Computed values

Crystal & Space group & System & Theory & Remark & Result \\
\hline
SrAlSnH & P3m1 & - & r2SCAN & - & mean electron mass 0.28 electron masses \\
AlAsO4 & Cmcm & - & LDA & doubtful & hole mass (harmonic mean over directions) 2.724 m_e \\
PbSn$_4$SeTe$_4$ & No. 139 & - & HLE17 & - & hole mass (harmonic mean over directions) 0.098 m_e \\
Mo$_3$Rh$_2$Co & No. 187 & at 2 GPa & r2SCAN & - & volume 14.0 Å³ per atom \\
Ti4BN3 & Pm-3m & - & mBEEF & - & energy of formation -1.53 eV per atom \\
BaWF$_6$ & No. 166 & - & r2SCAN & doubtful: a missing or small moment may come from starting with too little spin, or none & energy of formation -3.13 eV per atom \\
Sn$_2$PbSi$_5$ & No. 8 & - & HSE06 & - & calculated smallest direct gap 0.478 eV \\
CaMgSe2 & P4/mmm & - & PBEsol & without LO-TO splitting & top optical phonon 237 cm⁻¹ \\